Calculated properties

crystal	space group	case	functional	remark	result
ZrSr₅BaO₈	Immm	-	DFT-HSE06	-	volume 18 A^3/atom
L12 Pd₃Ti	-	-1.2% [111] uniaxial strain	WC+SOC	-	density of states N(E) averaged over approximately EF ± 0.2 eV 0.602 states/eV per atom; average band velocity magnitude at EF 1.984 10⁵ m/s
AuSrO₂	C2/m	-0.5% [010] uniaxial strain	DFT-r2SCAN	-	strain energy per atom 0.235 meV/atom; uniaxial stress (tension positive) -0.770 GPa
CdAl4P4Te	R3m	-	PET-OMat-S (machine-learned potential)	-	incompressibility 69 GPa
C₄H₂₀B₄Cl₂N₂O₆	P-1	+2.4% [010] uniaxial strain, lateral dimensions fixed	PBEsol+D3(BJ)	-	calculated minimum direct band gap 3.824 eV
Mg₂HgS₂Te	P3m1	-0.5% [0001] uniaxial strain	DFT-PBEsol	-	strain energy per atom 0.118 meV/atom; uniaxial stress (tension positive) -0.275 GPa
InAlS2Se	Cmc21	+3% biaxial strain in the (010) plane, other dimensions held	rev-vdW-DF2	-	hole conductivity effective mass (directional harmonic mean) 0.856 m_0; strain energy per atom 15.64 meV/atom; average in-plane normal stress (+ tensile, − compressive) 3.407 GPa
SbGaF₆	R-3	-	DFT-PBEsol	-	incompressibility 16 GPa
AlNb₂TiC₂	P6₃/mmc	-	DFT-HSE06	-	density of states N(E) averaged over approximately EF ± 0.4 eV 0.239 states/eV per atom; isotropic shear modulus μ (Hill approximation) 145.9 GPa; VRH-averaged elastic modulus E 355.8 GPa; second-order elastic constant C11 403.8 GPa; second-order elastic constant C12 112.0 GPa; second-order elastic constant C13 128.6 GPa
Mo₂CrC₂	R-3m	lattice fixed to that of VMo₂C₂	DFT-HSE06	-	net spin moment 0.4 μB/atom
Co₈Ir	I4/mmm	-	DFT-PBEsol	-	density of states N(E) averaged over approximately EF ± 0.2 eV 1.302 states/eV per atom; electron spin polarization in an energy window around EF -46.29 %; highest spin moment of any atom 1.608 μB; MAE per unit volume (positive for easy-axis anisotropy) 1.542 MJ/m³; orbital contribution to the magnetic moment of the most magnetic element 0.073 μB
C₁₂H₄F₄I₂O₂	P-1	-	HSE06+D3(BJ)	doubtful: it includes the strain energy of another functional's geometry	formation enthalpy -0.4 eV per atom
ZrHfO₄	Pm	-	GW (G0W0 from PBE)	-	calculated electronic band gap 5.1 eV
Ni₆HfSb	P4/mmm	-	DFT (LDA)	doubtful: it includes the strain energy of another functional's geometry	formation enthalpy -0.3 eV per atom
PtMo₃S₇Te	Pm	+1.2% [100] uniaxial strain	rev-vdW-DF2	-	density of states N(E) averaged over approximately EF ± 0.4 eV 0.173 states/eV per atom; strain energy per atom 1.201 meV/atom; uniaxial stress (tension positive) 1.673 GPa
RhNiF₆	R-3	-	DFT-r2SCAN	-	a-axis length 4.900 angstrom; cell parameter along the c axis 13.49 angstrom; ρ_calc 4.893 g cm⁻³; mean nearest-neighbour distance 1.935 angstrom